Calculated properties

Crystal; Space group; System; Theory; Remark; Result
MgRuGa; -; slab cut parallel to the (110) plane, thickness ≈ 14 Å, Al substituted for the outermost Ga; r²SCAN; -; work function 4.29 eV
Ca2MnPd3As4; P-4m2; Zr substituting for Ca, 1 in 8; r2SCAN+rVV10; -; "D(E) averaged from about 0.4 eV below to about 0.4 eV above E_F 0.353 states/eV per atom; near-E_F spin polarization 10.74 %; highest spin moment of any atom 4.076 μB"
tetragonal Co4NiIn5; P4/mmm, no. 123; (110)-oriented surface, film thickness 4.4 Å; GGA-PBEsol; -; "D(E) averaged from about 0.2 eV below to about 0.2 eV above E_F 1.081 states/eV per atom; near-E_F spin polarization -44.50 %; highest spin moment of any atom 1.627 μB"
tetragonal IrCo4Al5; P4/mmm, no. 123; -; r²SCAN; -; ΔH_f -0.64 eV/atom
monoclinic BaSr3Pt4In8; Cm, no. 8; -; GGA-PBEsol; -; "mass per unit volume 8.965 g/cm^3; mean nearest-neighbour distance 2.856 Å; cell parameter a 8.954 Å; lattice parameter b 15.85 Å; c lattice constant 5.916 Å; lattice angle β of the conventional cell 112.2 deg"
monoclinic Al3AsSb2; Pm, no. 6; silicon at the aluminum position (site 4 of 6), substitution level 1/12; r²SCAN; -; "calculated widest DOS gap near the Fermi level E_F 0.311 eV; calculated energy separation between the highest filled and lowest empty states 0.000 eV"
monoclinic RhCuSe4; P2/m, no. 10; (100)-oriented surface, film thickness 19.2 Å; DFT-LDA; doubtful: it includes the strain energy of another functional's geometry; surface energy 0.57 J m-2
tetragonal LaSc2Al2; P4/mbm, no. 127; (100)-oriented surface, film thickness 8.5 Å; HSE; -; work function 4.00 eV